Calculated properties

Formula  Symmetry  Theory  Result
Ni5Pt2Zn2  #2  DFT (r2SCAN)  magnetic moment per atom 0.35 μ_B/atom
MnPdRuO6  #15  DFT (r2SCAN)  mean Mn spin magnetic moment including the spin polarization it induces 3.72 μB; mean Ru spin magnetic moment including the spin polarization it induces 2.72 μB
Pd2Pt3Sn2  #12  DFT (r2SCAN)  calculated Eg 0.00 eV
Cd2(C4O4)(OH)2  #61  r2SCAN+rVV10  EFG tensor eigenvalue Vzz for Cd 6.64 ×10²¹ V/m²; EFG asymmetry parameter η at the Cd site 0.97; EFG tensor eigenvalue Vzz for H 3.88 ×10²¹ V/m²; EFG asymmetry parameter η at the H site 0.02; abs(CQ) for H 0.268 MHz; highest pure quadrupole resonance frequency of hydrogen 0.202 MHz